{"formula": "Mn1 N1 Si1 Y1", "case": "(100)-cut slab, about 7 Å thick (on the ordered crystal's own axes)", "xc": "DFT (PBEsol)", "D(E) averaged from about 0.2 eV below to about 0.2 eV above EF [states/eV per atom]": 0.545, "spin polarisation in the vicinity of the Fermi level [%]": -14.74, "maximum atom-resolved spin moment [Bohr magnetons]": 2.546}
{"formula": "Ga2 Rh2 Y1 (100) surface", "sg": "P4/nmm", "case": "8.4 Å film", "xc": "HSE06 hybrid DFT", "D(E) averaged from about 0.2 eV below to about 0.2 eV above EF [states/eV per atom]": 0.356}
{"formula": "Au2 Cu1 Ta1", "sg": "P4/mmm", "xc": "r²SCAN+SOC", "D(E) averaged from about 0.2 eV below to about 0.2 eV above EF [states/eV per atom]": 0.507, "average electron speed at the Fermi level [10⁵ m/s]": 6.546}
{"formula": "Ir2 Ni1 Pd1", "sg": "R-3m", "xc": "DFT (PBEsol)", "D(E) averaged from about 0.2 eV below to about 0.2 eV above EF [states/eV per atom]": 1.335, "average electron speed at the Fermi level [10⁵ m/s]": 3.668}
{"formula": "Ir1 Pt8 (001) surface", "sg": "I4/mmm", "case": "7.8 Å film", "xc": "DFT (PBEsol)", "D(E) averaged from about 0.2 eV below to about 0.2 eV above EF [states/eV per atom]": 1.630}
{"formula": "Rh1 Ru4 Sc5 (110) surface", "sg": "P4/mmm", "case": "9.0 Å film", "xc": "optB88-vdW", "D(E) averaged from about 0.2 eV below to about 0.2 eV above EF [states/eV per atom]": 0.873}
{"formula": "MnFeS2", "sg": "P-4m2", "case": "sheet, 2 layers", "xc": "r²SCAN+D3(BJ)", "D(E) averaged from about 0.2 eV below to about 0.2 eV above EF [states/eV per atom]": 0.892, "spin polarisation in the vicinity of the Fermi level [%]": -3.36, "maximum atom-resolved spin moment [Bohr magnetons]": 3.632}
{"formula": "TaWN2", "sg": "Cmc21", "case": "(010) surface, 8.7 Å film", "xc": "r2SCAN meta-GGA", "D(E) averaged from about 0.2 eV below to about 0.2 eV above EF [states/eV per atom]": 0.316}
{"formula": "Sr2Pd", "sg": "I4/mcm", "case": "(100) surface, 14.9 Å film", "xc": "r²SCAN+D3(BJ)-ATM", "remark": "doubtful", "D(E) averaged from about 0.2 eV below to about 0.2 eV above EF [states/eV per atom]": 0.421}
{"formula": "IrCo2Pt", "sg": "R-3m", "xc": "r2SCAN meta-GGA", "D(E) averaged from about 0.2 eV below to about 0.2 eV above EF [states/eV per atom]": 1.013, "average electron speed at the Fermi level [10⁵ m/s]": 3.627, "spin polarisation in the vicinity of the Fermi level [%]": -60.92, "maximum atom-resolved spin moment [Bohr magnetons]": 2.108}
{"formula": "Ge1 Mo1 Si1 (100) surface", "sg": "P4/nmm", "case": "8.5 Å film", "xc": "r²SCAN+SOC", "D(E) averaged from about 0.2 eV below to about 0.2 eV above EF [states/eV per atom]": 0.460}
{"formula": "Y4ZnAl3", "sg": "P4/mmm", "xc": "HSE06 hybrid DFT", "D(E) averaged from about 0.2 eV below to about 0.2 eV above EF [states/eV per atom]": 0.349}
{"formula": "BaAuIn3", "sg": "I4mm", "xc": "DFT (PBEsol)", "D(E) averaged from about 0.2 eV below to about 0.2 eV above EF [states/eV per atom]": 0.406}
{"formula": "NiS2", "sg": "Pnnm", "case": "(100) surface, 9.0 Å film", "xc": "DFT (PBEsol)", "D(E) averaged from about 0.2 eV below to about 0.2 eV above EF [states/eV per atom]": 0.719}
{"formula": "K1 Ni2 P2 Sb2 (100) surface", "sg": "Immm", "case": "12.6 Å film", "xc": "r2SCAN meta-GGA", "D(E) averaged from about 0.2 eV below to about 0.2 eV above EF [states/eV per atom]": 0.507}
{"formula": "Pt1 Rh1", "sg": "I4_1/amd", "xc": "DFT (PBEsol)", "D(E) averaged from about 0.2 eV below to about 0.2 eV above EF [states/eV per atom]": 1.682, "average electron speed at the Fermi level [10⁵ m/s]": 3.854}
{"formula": "F6 Pd1 Sb1 (001) surface", "sg": "Fm-3m", "case": "8.3 Å film", "xc": "r2SCAN meta-GGA", "D(E) averaged from about 0.2 eV below to about 0.2 eV above EF [states/eV per atom]": 0.753}
{"formula": "Sc4CN", "sg": "C2/m", "case": "(010) surface, 6.5 Å film", "xc": "DFT (PBEsol)", "D(E) averaged from about 0.2 eV below to about 0.2 eV above EF [states/eV per atom]": 0.973}
{"formula": "In2 Mg3 Ni2 (0001) surface", "sg": "R-3m", "case": "13.9 Å film", "xc": "r2SCAN meta-GGA", "D(E) averaged from about 0.2 eV below to about 0.2 eV above EF [states/eV per atom]": 0.369}
{"formula": "Ta2Fe3Co", "sg": "P63/mmc", "case": "(10-10) surface, 12.2 Å film", "xc": "HSE03", "D(E) averaged from about 0.2 eV below to about 0.2 eV above EF [states/eV per atom]": 0.628, "spin polarisation in the vicinity of the Fermi level [%]": 16.14, "maximum atom-resolved spin moment [Bohr magnetons]": 3.342}
{"formula": "S4 Se4 Sn3 Ta1", "sg": "Pm", "case": "nanosheet, 2 layers", "xc": "r²SCAN+D3(BJ)", "remark": "doubtful", "D(E) averaged from about 0.2 eV below to about 0.2 eV above EF [states/eV per atom]": 0.221}
{"formula": "Bi2 In1 Y1", "sg": "P4/mmm", "xc": "HSE06 hybrid DFT", "D(E) averaged from about 0.2 eV below to about 0.2 eV above EF [states/eV per atom]": 0.402, "average electron speed at the Fermi level [10⁵ m/s]": 8.536}
{"formula": "Au1 Cu5 (10-10) surface", "sg": "P-62m", "case": "15.6 Å film", "xc": "DFT (PBEsol)", "remark": "doubtful", "D(E) averaged from about 0.2 eV below to about 0.2 eV above EF [states/eV per atom]": 0.315}
{"formula": "Cu4 Y1 Zn2 (100) surface", "sg": "I4/mmm", "case": "9.5 Å film", "xc": "DFT (PBEsol)", "remark": "doubtful", "D(E) averaged from about 0.2 eV below to about 0.2 eV above EF [states/eV per atom]": 0.404}
{"formula": "Au3 Pt1 (11-20) surface", "sg": "P-6m2", "case": "7.0 Å film", "xc": "r2SCAN meta-GGA", "remark": "doubtful", "D(E) averaged from about 0.2 eV below to about 0.2 eV above EF [states/eV per atom]": 0.461}
{"formula": "Ru5 Si4 Ta1 (110) surface", "sg": "P4/mmm", "case": "8.2 Å film", "xc": "r2SCAN meta-GGA", "D(E) averaged from about 0.2 eV below to about 0.2 eV above EF [states/eV per atom]": 0.396}
{"formula": "Ru3 Ti5", "case": "(110)-cut slab, about 9 Å thick, with Fe for the outermost Ru", "xc": "DFT (PBEsol)", "D(E) averaged from about 0.2 eV below to about 0.2 eV above EF [states/eV per atom]": 0.788}
{"formula": "B1 Pd2", "sg": "Pnnm", "xc": "MGGAC", "D(E) averaged from about 0.2 eV below to about 0.2 eV above EF [states/eV per atom]": 0.265}
{"formula": "Ag1 Au1 In1 (110) surface", "sg": "I4mm", "case": "4.5 Å film", "xc": "OFR2", "remark": "doubtful", "D(E) averaged from about 0.2 eV below to about 0.2 eV above EF [states/eV per atom]": 0.580}
{"formula": "B2 Ni3 Pd1 (110) surface", "sg": "Fmm2", "case": "5.6 Å film", "xc": "DFT (PBEsol)", "remark": "doubtful: the cells may differ in a second way, such as a distortion that only some of them made, so their differences needn't come from the stated change", "D(E) averaged from about 0.2 eV below to about 0.2 eV above EF [states/eV per atom]": 0.672}
{"formula": "Cu7 Zn2", "case": "(10-10)-cut slab, about 12 Å thick", "xc": "r2SCAN meta-GGA", "D(E) averaged from about 0.2 eV below to about 0.2 eV above EF [states/eV per atom]": 0.346}
{"formula": "hcp Sn (0001) surface", "sg": "P6_3/mmc", "case": "10.6 Å film", "xc": "r2SCAN meta-GGA", "D(E) averaged from about 0.2 eV below to about 0.2 eV above EF [states/eV per atom]": 0.582}